Within GGA-PBEsol, Ti2Au2In3Ga in Fmmm, no. 69 is found to have a density of states within about 0.4 eV of the Fermi level of 0.530 states/eV per atom, a shear modulus (Hill average) of 47.43 GPa, a Young's modulus (Hill average) of 125.2 GPa, a highest zone-centre vibration of the computed cell of 248.5 cm⁻¹, an energy of mixing from TiAuIn2 and TiAuGa2 in the P4/mmm structure of 25.39 meV/atom and a Poisson's ratio (Hill average) of 0.320.
LaZnAl in P4/nmm, no. 129 was studied in HISS, where its density of states within about 0.2 eV of the Fermi level equals 0.630 states/eV per atom.
Within r²SCAN, Mg3ZnSeTe3 in Cm (-0.75% biaxial strain in the (100) plane) (remark: without LO-TO splitting) is found to have a highest zone-center phonon frequency of 293 cm⁻¹.
Within GGA-PBEsol, TaTiW3 in I4mm, no. 107 is found to have a resistivity times mean free path, ρλ (along c) of 9.895 10⁻¹⁶ Ω m², a Poisson's ratio (Hill average) of 0.349, a longitudinal speed of sound in a polycrystal of 4.649 km/s, a transverse speed of sound in a polycrystal of 2.242 km/s and an elastic Debye temperature of 298.0 K.
Within GGA-PBEsol, CaLa2TiO6 in C2/m, no. 12 is found to have a formation energy of -3.38 eV per atom.
Rb3Ag2AuCl6 in C2/m, no. 12 was studied in HSE06, where its volume equals 43.9 Å³ per atom.
Within MS0, TaTiMo10 in C2/m, no. 12 (remark: doubtful: it includes the strain energy of another functional's geometry) is found to have a formation energy of -0.11 eV per atom.
lanthanum orthoantimonate in I4_1/a, no. 88 was studied in rMS-RPBEl, where its mean electron effective mass equals 0.48 electron masses.
In3GaSbAs3 in Amm2 (+3.6% biaxial strain in the (100) plane, other dimensions held) was studied in HSE06, where its calculated band gap equals 0.00 eV.
Zn4SSe2Te in Pmm2 was studied in LDA, where its hole mass (harmonic mean over directions) equals 0.211 m_e.
AgCuZnSiSe4 in I-4 (+1% biaxial strain in the (100) plane, other dimensions held) was studied in PET-MAD-S 1.6 (machine-learned potential), where its lowest optical phonon at the zone centre (negative if imaginary) equals 48.60 cm⁻¹.
Within PET-OMat-S (machine-learned potential), SrCa3Au4P4 in C2/m, no. 12 is found to have a transverse speed of sound in a polycrystal of 2.141 km/s and an elastic Debye temperature of 254.7 K.